Simulation summary

formula & symmetry & case & theory & remark & E$_{form}$ at the VBM (q = +2) [eV] & E$_{form}$ at the VBM (q = +1) [eV] \\
\hline
Rb$_{3}$Tl$_{2}$I$_{5}$ & C2/m & substitutional Tb impurity at the Tl site (Tb$_{Tl}$), under the most favorable growth conditions for the defect & r²SCAN+rVV10 with HSE06 band edges & further charges may be stable & -3.19 & -0.23 \\